Simulation summary

We ran DFT (r2SCAN) on Hf3Ti4N7 (R3m) and found that its unit cell dimension a is 3.098 Å and its lattice parameter c is 52.72 Å.

When an oxygen atom occupying a nitrogen lattice site (ON) (site 2 of 3) in Al2Ti8C3N3 (P3m1) (16.7% O substitution) is calculated with r2SCAN+D3(BJ)-ATM, the electronic DOS in a window of about ±0.4 eV centered on the Fermi energy is 0.384 states/eV per atom.

We ran DFT (PBEsol) on neutral potassium in an interstitial position (K_i) in Ta2O5 (Cmmm) (relative to the pure elements, supercell of 28 atoms) and found that its defect formation enthalpy ΔHf is -1.31 eV.

When TiAgScSe4 (Imma) is calculated with hybrid DFT (HSE06), the calculated band gap is 0.36 eV.

We ran DFT (r2SCAN) on a neutral vacancy on the rubidium sublattice (VRb) in PtKRbTe2 (Imm2) (40-atom host supercell) and found that its mean radial displacement of the defect's first coordination shell (positive outward) is -0.042 Å and its maximum displacement of a host atom from its unrelaxed position is 0.349 Å.

When the (10-10) surface of Sc4Au3Sn (R-3m) (4.2 Å film) is calculated with PET-MAD-S 1.6 (machine-learned potential), the specific surface energy is 1.27 J/m^2.

We ran DFT (r2SCAN) on the (10-10) surface of La3FeAl3Si2 (P-62m) (12.2 Å film) and found that its specific surface energy is 1.03 J/m^2.

When the Fe3Mn(110) surface (P4/mmm) (film 5.9 angstroms in thickness) is calculated with DFT (PBEsol) (remark: doubtful), the average nearest-neighbour interatomic distance is 2.381 Å, the separation of the film's two opposite outermost atomic planes is 3.948 Å and the shortest interatomic distance d_min is 2.355 Å.

When a neutral vacancy on the nickel sublattice (VNi) (site 2 of 4) in Ni8HfMg3 (Cm) (36-atom host supercell) is calculated with hybrid DFT (HSE06), the electronic DOS in a window of about ±0.4 eV centered on the Fermi energy is 0.541 states/eV per atom.

We ran rVV10 on a chlorine atom occupying a sulfur lattice site (ClS) (site 2 of 5) in Sn2Hf2S5Se3 (Pm) (1 of 10 replaced) and found that its substitutional energy is -0.15 eV.

When the PbLi2GeSe4(100) surface (I-42m) (film 6.8 angstroms in thickness) is calculated with hybrid DFT (HSE06), the calculated Eg^dir is 2.518 eV.

When the CoCdOS(100) surface (P4/nmm) (film 11.2 angstroms in thickness) is calculated with DFT-LDA, the calculated band gap is 0.00 eV.

When the (11-20) surface of Ru2CoNi2Al3 (R3m) (6.1 Å film) is calculated with DFT (r2SCAN), the average nearest-neighbour interatomic distance is 2.470 Å, the separation of the film's two opposite outermost atomic planes is 4.274 Å and the shortest interatomic distance d_min is 2.415 Å.

We ran GW (G₀W₀@r2SCAN) on a neutral vacancy on the manganese sublattice (VMn) (site 1 of 3) in WMn3O6 (R3) (40-atom host supercell) and found that its calculated maximum gap around the Fermi energy is 2.514 eV and its calculated E_gap (HOMO-LUMO) is 2.514 eV.

When a boron atom occupying a nitrogen lattice site (BN) in Mo2ZrN3 (P6_3/mcm) (5.56% B substitution) is calculated with r2SCAN+SOC, the electronic DOS in a window of about ±0.4 eV centered on the Fermi energy is 0.413 states/eV per atom.

We ran DFT (PBEsol) on CoRh4Ir5 (P4/mmm) and found that its magnetic moment per atom is 0.14 μB/atom.

We ran r2SCAN+D3(BJ) on In2SeS (Pmn2_1) and found that its CBM effective mass is 0.15 mₑ.

We ran rVV10 on a sheet of Cu2Sb2S5 (C2/m) (1 layer) and found that its cleavage energy Ecl is 0.38 J/m^2.

We ran DFT (r2SCAN) on a (010) film of ScSr2SbO6 (ca. 11 Å thick, outermost oxygen exchanged for sulfur) and found that its EA is 5.17 eV.

We ran MS1 on NaCl-type InSe and found that its electronic DOS in a window of about ±0.4 eV centered on the Fermi energy is 0.427 states/eV per atom.

We ran DFT (r2SCAN) on a neutral vacancy on the radium sublattice (VRa) in Sr2RaS3 (P-3m1) (24-atom host supercell) (remark: doubtful: the moment doesn't fit the electron count, so bands are partly filled on this k-mesh) and found that its total spin magnetic moment of the cell is 1.681 μ_B and its largest on-site spin moment is 0.194 μ_B.

We ran DFT (r2SCAN) on CuNi3Y2 (P6_3/mmc) and found that its electronic DOS in a window of about ±0.4 eV centered on the Fermi energy is 0.571 states/eV per atom.

When a neutral vacancy on the boron sublattice (VB) in Al2BAs3 (I-4m2) (relative to the pure elements, supercell of 30 atoms) is calculated with DFT-LDA (remark: doubtful: it includes the strain energy of another functional's geometry), the defect formation enthalpy ΔHf is 0.93 eV.

We ran r2SCAN+SOC on WHfN (P3m1) and found that its electronic DOS in a window of about ±0.4 eV centered on the Fermi energy is 0.366 states/eV per atom.

When the VCsCl6(010) surface (C2/m) (film 13.8 angstroms in thickness) is calculated with hybrid DFT (HSE06), the average nearest-neighbour interatomic distance is 2.408 Å, the separation of the film's two opposite outermost atomic planes is 14.26 Å and the shortest interatomic distance d_min is 2.203 Å.

When a sheet of Bi5SbSe3Te6 (Cm) (2 ML) is calculated with r2SCAN+D3(BJ) (remark: doubtful), the valence band maximum below the vacuum level is 5.47 eV.

When InRhNbNa (F-43m) is calculated with DFT-LDA, the calculated band gap is 0.54 eV.

When Nb4Ta3CN6 (P3m1) is calculated with hybrid DFT (HSE06), the B0 is 351 GPa.

We ran DFT (PBEsol) on Li2RuZr3 (P4/mmm) and found that its electronic DOS in a window of about ±0.4 eV centered on the Fermi energy is 0.986 states/eV per atom, its arithmetic mean of the Voigt and Reuss shear moduli is 32.89 GPa, its polycrystalline Young's modulus (Hill) is 87.16 GPa, its C11 is 131.5 GPa, its C12 is 81.65 GPa and its C13 is 65.51 GPa.

When a bismuth atom occupying a magnesium lattice site (BiMg) in MgBaH4 (Cmcm) (1 of 8 replaced) is calculated with DD-RSH-CAM (remark: doubtful), the calculated maximum gap around the Fermi energy is 1.686 eV.

When a neutral vacancy on the nickel sublattice (VNi) in AgNiSr3 (P-1) (relative to the pure elements, supercell of 30 atoms) is calculated with r2SCAN+rVV10, the defect formation enthalpy ΔHf is 0.36 eV.

When Sb substituting for Si (8-fold site) in Sc2Pt4AlSi3 (P-4m2) (1 in 12) is calculated with DFT (r2SCAN), the electronic DOS in a window of about ±0.4 eV centered on the Fermi energy is 0.484 states/eV per atom.